| formula | system | theory | nearest-neighbour Al–W spacing (minimum) [Å] | Bader charge on the aluminum solute [e] | extra boundary-normal displacement of the grains compared with the clean boundary (positive = expansion) [Å] |
|---|---|---|---|---|---|
| Al at the Σ3 symmetric tilt GB (coherent twin, plane (112), axis [1-10]) in bcc W | substituting for W, 2.71 solute atoms per nm² | DFT (r2SCAN) | 2.71 | 1.54 | -0.04 |